Simulation summary

CsPbAlCl6 in P312; PBEsol; shear modulus (Hill average): 4.34 GPa; Young's modulus (Hill average): 11.88 GPa; elastic constant C11: 27.71 GPa; elastic constant C12: 20.60 GPa; elastic constant C13: 9.92 GPa
CdI<sub>6</sub>RhTl in P312, trigonal; PBEsol; volume: 37 Å³ per atom
Ir<sub>3</sub>RuSc<sub>4</sub> in I4/mmm, tetragonal; PBEsol; bulk modulus: 178 GPa
CuAl5 in Pmmm, on the lattice of AgAl5; r2SCAN; electron-phonon coupling constant λ: 0.559; electrons' mean free path at 300 K: 12.18 nm
ilmenite-type MnNiO<sub>3</sub>; PBEsol; net moment: 0.2 μB per atom [expt.: saturation moment per atom 0.14 μB (ilmenite, approximate, per formula unit)]
Br<sub>2</sub>CdClRb in P2<sub>1</sub>/m, monoclinic, (001)-plane biaxial strain: -0.75%; LAK; calculated smallest direct gap: 3.918 eV
Ta5Mo3 in Pmm2; PBEsol; volume: 17 Å³ per atom
AgSe<sub>3</sub>Ta in Cmcm, orthorhombic; PBEsol; volume: 21 Å³ per atom
Cs<sub>2</sub>K<sub>3</sub>NaRb<sub>2</sub>S<sub>4</sub> in Fmm2, orthorhombic; r2SCAN; static permittivity: 9
BrIK<sub>4</sub>O in I4mm, tetragonal; HSE06 (remark: doubtful: it includes the strain energy of another functional's geometry); energy of formation: -1.5 eV per atom
Rh2CuAl in Fm-3m; SCAN; density of states within about 0.2 eV of the Fermi level: 0.895 states/eV per atom; mean Fermi velocity: 3.855 10⁵ m/s
Sn3Pt2S8Se2 in P3m1, -1.5% uniaxial strain along [11-20]; rVV10; lowest optical phonon at the zone centre (negative if imaginary): 14.81 cm⁻¹